DFT results

At the HSE06 ΔSCF on r2SCAN+rVV10 geometries level, an F atom (bonded to C; 1.7 Å above the adsorbate-free surface's top heavy atom; one of 3 alike) of intact adsorbed hexafluoroacetylacetone (enol) on (0001) surface of β-Si3N4 with NH2 and NH coverages of 6.0 and 6.0 nm⁻² (coverage 0.67 per nm²) (remark: not checked against measurements; at best metastable, as a reacted form is lower) shows a F 1s chemical shift relative to F bonded to C in gas-phase Hhfac, mean over 3 alike atoms of -2.77 eV.

According to PBEsol ΔSCF on HSE06 geometries, an N atom (bonded to 1 Si at 1.78 Å, 1 Al at 1.99 Å and 2 Ga at 2.01 to 2.02 Å; bonded to the added Si; 1.3 Å into the Al0.25Ga0.75N from the interface at the metal face (0001) of Al0.25Ga0.75N) at a Ga dangling bond (backed by three N) with Si in place of the Ga (charge +1; spin moment 1 μB; 0.8 Å into the Al0.25Ga0.75N from the interface at the metal face (0001) of Al0.25Ga0.75N) in a stack of Al0.25Ga0.75N with SiO2 films on its polar faces (remark: atoms' shifts narrowly missed their lab check; one small model of the interface; the mean of any spin-split line) has a XPS binding-energy shift of N 1s from the same atom's defect-free value of 1.07 eV.

At the harmonic transition-state theory on optB88-vdW//rev-vdW-DF2 level, the surface reaction CH3CH(CH3)OH(ads) → CH3CH(CH3)O(ads) + H(ads) on Rh(111) precovered with 1.9 ethylcyclopentadienyl groups per nm² (1.57 nm² cell) (remark: the same calculation in rev-vdW-DF2 missed its lab check on clean surfaces' barriers; may be too fast, as any rise to the separated fragments isn't counted) shows a log10 k_fwd (s⁻¹) at 200 °C of 7.3, a log10 k_fwd (s⁻¹) at 300 °C of 8.2 and a log10 k_fwd (s⁻¹) at 400 °C of 8.8.

According to optB88-vdW//rev-vdW-DF2, Ir–acac bond scission in Ir(acac)(CO)2* yielding Ir(CO)2* + acac* on Ir(111) precovered by 7.4 O per nm² (1.61 nm² cell, acac: acetylacetonate) (remark: the same calculation in rev-vdW-DF2 missed its lab check on clean surfaces' barriers; the barrier may be far too high, as the path may not begin at the reactant's lowest pose; DFT didn't follow the whole path) has a forward barrier E_a,fwd, referenced to the adsorbed reactant of 1.53 eV, an apparent activation barrier, referenced to the gas-phase reactant of -0.33 eV and a TS energy shift, covered minus clean surface, gas-referenced of 1.45 eV.

According to HSE06-D3(BJ) on r2SCAN+rVV10 geometries, one Cl2 molecule on free-standing graphene with a six-atom pore (one ring) (dissociated and chemisorbed) (remark: one such state, which may not be the lowest) has a m_opp,max within the PAW sphere of 0.55 Bohr magnetons and a largest magnitude among the atomic moments, PAW sphere of 0.55 Bohr magnetons.

According to PBEsol on rescaled r2SCAN geometries, mode I cleavage on (001) in RuO2 (ruthenium(IV) oxide) [P42/mnm, #136] (rutile-type structure, cut between atomic planes 1.55 Å apart, with Ru and O outermost on both sides) (remark: not checked against measurements; alternating moments, which are left out, would lower it) has an unrelaxed work of separation (both surfaces combined) of 5.14 J m-2 and a σ_max of the rigid traction–separation curve (estimated at the r²SCAN peak position) of 47.7 GPa.

According to r2SCAN with semicore states, an O atom (bonded to 4 In at 2.05 to 2.51 Å) in a-In–Ga–Zn–O with cation ratio In:Ga:Zn = 4:1:1 (defect-free, quenched sample 7) (remark: such values missed their lab check; a learned potential made the glass) has a C_Q (e²qQ/h) of ¹⁷O of 2.64 MHz.

At the PBEsol (partly with r2SCAN force constants) + T-matrix and Boltzmann transport level, lithium replacing gallium in wurtzite gallium(III) nitride [P63mc, #186] (neutral, 2 unpaired electrons, 1e20 defects/cm³, averaged over directions) (remark: the same calculation in r2SCAN missed its lab check; leaves out scattering by the defect's spin or reorientation; the change in the bonds probably reaches beyond the atoms calculated; from a small supercell, whose images affect the defect strongly; sensitive to a small gap between the defect's levels) shows a k_L (T = 200 K) of 130 W/m-K, a k_L (T = 400 K) of 73.5 W/m-K and a k_L (T = 600 K) of 53.4 W/m-K.

At the r2SCAN molecular dynamics level, the recoil ejection of Al from the surface of pristine Al(111) after an uptake of 7.3 O atoms nm⁻² (kick along the outward normal to the Al atom, which has 8 Al-Al and 2 Al-O bonds to the surface and lies 0.70 Å below the highest atom, 0.83 nm² cell at 0 K, one trajectory after a recoil of 7.078 eV) shows a PE gain (t = 7.66 fs) of 0.38 eV, a PE gain (t = 15.56 fs) of 0.60 eV, a PE gain (t = 22.34 fs) of 1.20 eV, a PE gain (t = 31.13 fs) of 2.25 eV, a PE gain (t = 41.13 fs) of 3.12 eV and a PE gain (t = 50.77 fs) of 3.85 eV.

According to RPBE on r2SCAN+rVV10 geometries, an MFM capacitor at V = 0 (film: Pca21 HfO2 (001), both electrodes: TaN (111) with N termination) (8 cation planes thick, rock-salt TaN strained to fit the film, abrupt single-domain model, polarization counted from cubic fluorite) (remark: not checked against measurements; an electrode reconstructed) has an E_⊥ in the film (normal to the film plane, negative if opposing P) of 11.4 MV/cm.

At the r2SCAN level, a freestanding 1.12-nm-thick (100)-oriented thin film of PdSi (palladium monosilicide) [Pnma, #62] (16 atomic layers, both faces Si-terminated and cut 0.97 Å above the next Pd layer) (remark: not checked against measurements) shows a formation energy per atom relative to the parent bulk crystal at 0 K of 0.273 eV per atom and an energy relative to bulk, normalised to the nominal surface area (T = 0 K) of 1.65 J m-2.

At the r2SCAN level, a Si dangling bond (backed by two Si and one Ge) with As in place of the Si near the interface of SiO2 on Si0.5Ge0.5(001) strained to Si (0.8 Å into the Si0.5Ge0.5 from interface 2) (remark: one site in one model; shallow levels aren't counted) shows a charge state with the lowest formation energy at every Fermi level in the Si0.5Ge0.5 gap of 0.00 e.